Simulation summary

We ran r2SCAN+rVV10 on K3Si3B11 in Cm and found that its enthalpy of formation is -0.05 eV atom⁻¹.
When monoclinic diiron trioxide in Cc is calculated with r2SCAN+U, the enthalpy of formation is -1.54 eV atom⁻¹. As measured, Fe2O3 (R-3c) has a formation enthalpy of -825.5 kJ/mol, or -1.711 eV/atom (298 K).
We ran r2SCAN+rVV10 on trigonal ThOsI in P-3m1 and found that its enthalpy of formation is -0.80 eV atom⁻¹.
When orthorhombic BaCaAl4O8 in Imm2 is calculated with DFT-HSE06, the enthalpy of formation is -3.18 eV atom⁻¹.